DFT results

PBEsol gives As at the bcc Mo Σ5 (310)[001] symmetric tilt GB (solute concentration at the boundary of 1 atom/0.78 nm²) (remark: the same calculation in r2SCAN missed its lab check) a segregation energy from a substitutional site in bulk Mo (negative if bound) (most stable site) of -0.88 eV.